Simulation summary

We ran r2SCAN on Cu substituting for Ag in Ta2AgAl5 (space group P4/mmm) (1 in 4) and found that its substitution energy E_sub is -0.96 eV.

We ran SCAN on B substituting for Si in ZnSiN2 (space group R3m) (1 in 7) (remark: doubtful: it includes the strain energy of another functional's geometry) and found that its substitution energy E_sub is 1.53 eV.

When Bi_Se in WVS₃Se (space group P3m1) (substitution level 1/4) is calculated with PET-OMat-S (machine-learned potential) (remark: doubtful: it includes the strain energy of another functional's geometry), the substitution energy E_sub is 1.95 eV.

When Sn_Ga (site 1 of 2) in InGa₂P₃ (space group P3m1) (substitution level 1/8) is calculated with r2SCAN+D3(BJ) (remark: doubtful: it includes the strain energy of another functional's geometry), the substitution energy E_sub is 1.77 eV.